Computed values

## ScSbSe2S (Pnma)
r²SCAN+rVV10 results
theoretical VBM–CBM gap: 1.3 eV

## CaC2O5 (Fdd2)
PBE results
theoretical VBM–CBM gap: 5.0 eV

## Al2VO4(PO4) (C2)
r²SCAN+U results
theoretical VBM–CBM gap: 4.0 eV

## OsInGa2 (Pmn21)
HSE06 results
theoretical VBM–CBM gap: 1.0 eV

## AlRhO2(OH)2 (Pm)
r²SCAN+rVV10 results
theoretical VBM–CBM gap: 2.2 eV

## LaAuS2 (R-3m)
HSE06 results
theoretical VBM–CBM gap: 3.2 eV

## K6HgS4 (P6_3mc)
HSEsol results
theoretical VBM–CBM gap: 2.7 eV

## Na2Ba2ZrO5 (P4/mmm)
HSE06 results
theoretical VBM–CBM gap: 4.2 eV

## CsRbO (Pnma), start: r²SCAN
GW (G0W0 from r²SCAN) results
theoretical VBM–CBM gap: 1.8 eV

## CoMnFeO4 (P4122)
r²SCAN+U results
theoretical VBM–CBM gap: 0.8 eV

## NbCo2Zn (Fm-3m)
r²SCAN+rVV10 results
theoretical VBM–CBM gap: 0.0 eV

## AlP (Aem2)
HSE06 results
theoretical VBM–CBM gap: 2.8 eV
experimental value: AlP (F-43m): band gap = 2.45 eV (300 K, indirect)

## triclinic RuP4
HSE06 results
theoretical VBM–CBM gap: 1.9 eV
experimental value: band gap = 0.64 eV (h, triclinic, powder, 400 to 550 K, thermal gap, twice the resistivity activation energy, resistivity vs temperature)

## KLi2Rh (Fm-3m)
r²SCANh results
theoretical VBM–CBM gap: 0.0 eV

## NaLaS2 (R3m)
an optimally tuned hybrid with spin-orbit coupling results
theoretical VBM–CBM gap: 4.1 eV

## Ag2TeSe2S (Cc)
HSEsol results
theoretical VBM–CBM gap: 1.7 eV